Simulation summary

According to HSE06@PBE, K2CdSe2O6 [R-3m, rhombohedral] (-0.5% (0001) biaxial strain) has a theoretical lowest direct bandgap of 5.482 eV.

At the GGA-PBEsol level, α-MoGe2 (+3% (001) biaxial strain, out-of-plane dimension fixed) shows an electronic DOS in a window of about ±0.4 eV centered on the Fermi energy of 0.160 states/eV per atom, a total energy per atom referenced to zero strain of 32.35 meV/atom and an avg. in-plane stress (+ = tension) of 10.53 GPa.

At the LDA level, Mg2GeSiN4 [Pc, monoclinic] shows an electron band mass of 0.30 m_0.

According to TPSS, vanadium nickel fluoride (VNiF) [R3m, rhombohedral] (-2.25% (0001) biaxial strain) has a theoretical bandgap of 0.00 eV.